Mo₃B₄ [Immm]; PBEsol; density of states within about 0.4 eV of the Fermi energy 0.411 states/eV per atom
Ba₄CaInAl₅ [P-6m2], Hg_{Al} (4-fold site), site fraction 1/20; r2SCAN+SOC; density of states within about 0.4 eV of the Fermi energy 0.561 states/eV per atom